Computed values

Task: estimate the r²SCAN result for YbPb [P4/mmm].
Answer: plasma frequency 5.0 eV, Fermi-surface rms of the electron group velocity 0.64 ×10⁶ m/s, ħω_ln 6.7 meV, coupling-weighted RMS phonon energy 7.8 meV, product λ⟨ω²⟩ of electron-phonon coupling strength and mean-square phonon energy 15 meV² and λ-weighted median phonon energy 7.0 meV